- tetragonal ordered Hf0.8Zr0.2Ag [P4/mmm]: DFT (PBEsol) bulk elastic modulus 122 GPa
- Ti2Nb7 [C2/m], at 2 GPa: DFT (PBEsol) bulk elastic modulus 172 GPa
- tetragonal MgB2GeN4 [I-42m]: SG4 bulk elastic modulus 250 GPa
- tetragonal ordered Cd0.2Zn0.8S0.6Se0.4 [I-4m2]: PET-MAD-S 1.6 (machine-learned potential) bulk elastic modulus 66 GPa
- rhombohedral Sc8AsP3S4 [R-3m]: DFT (PBEsol) bulk elastic modulus 103 GPa
- rhombohedral KTlBa2Br6 [R3]: PET-OMAD-S (machine-learned potential) bulk elastic modulus 15 GPa
- rhombohedral CuInSn [R-3m]: PET-OMat-S (machine-learned potential) bulk elastic modulus 56 GPa
- tetragonal GaAl4N2As3 [I-4m2]: HSE06 hybrid DFT bulk elastic modulus 106 GPa
- tetragonal BaCa2AlO4F [I4/mcm]: SevenNet-0 (machine-learned potential) bulk elastic modulus 95 GPa
- 3R-calcium digermanide: DFT-LDA bulk elastic modulus 59 GPa
- Ga2AsP [Pmc21]: DFT (PBEsol) bulk elastic modulus 77 GPa
- Sc2Se2Te [Immm]: DFT (PBEsol) bulk elastic modulus 45 GPa